- ordered Sn0.5Ge0.5Se (space group Pm): HSE06 computed minimum vertical gap between the valence and conduction bands 0.05 eV
- takedaite (Ca3B2O6): Boltzmann equation in r²SCAN coherence fraction κ_C/(κ_P + κ_C) at 300 K from r2SCAN BTE calculations 37.88 %, highest-to-lowest directional ratio of lattice thermal conductivity κ_l at 300 K obtained by solving the BTE with r2SCAN force constants 1.07, lattice thermal conductivity along the least conductive direction at 300 K (r2SCAN) 1.98 W/m-K, average phonon linewidth-to-frequency ratio at 300 K from the Boltzmann transport equation with r2SCAN 4.01 %, r2SCAN BTE lattice thermal conductivity at 300 K, averaged over x, y and z 2.07 W/m-K
- CdGa4Sb4Se (space group R3m): HSE06 with spin-orbit coupling minimum direct gap minus fundamental gap from HSE06 with spin-orbit coupling 0.00 eV, HSE06 band gap reduction due to spin-orbit coupling 0.24 eV
- Sn2MgY2 (space group P4/mbm): r2SCAN formation enthalpy -0.73 eV per atom
- wurtzite GaN: r²SCAN, of the electrons alone, at long wavelengths birefringence 0.031, n 2.324; vs measured: refractive index = 2.33
- Pd5Au3 (space group Cmmm): r2SCAN G 42 GPa, Young's modulus 117 GPa
- In4Se3 (space group Pnnm): G0W0 from r²SCAN (with r²SCAN's spin-orbit coupling added) computed E_g^dir (G0W0+SOC) 0.78 eV, computed offset of the smallest direct gap above the band gap in G0W0 with SOC 0.02 eV
- Na2O2Br (space group C2/c): r²SCAN+rVV10 calculated density 2.91 g/cm3, decomposition energy ΔE_d (compound minus competing phases) 9 meV/atom, E_coh 3.14 eV per atom
- Y4ThN5 (space group C2/m): r2SCAN bulk elastic modulus 170 GPa
- InCa2PN4 (space group Pmn21): HSE06 computed band gap 2.17 eV
- InTi3O (space group Pm-3m): r2SCAN atomic volume 14.8 Å3/atom
- BiSb3Te6 (space group Pm): r²SCAN+rVV10 total magnetic moment per atom 0.00 μB per atom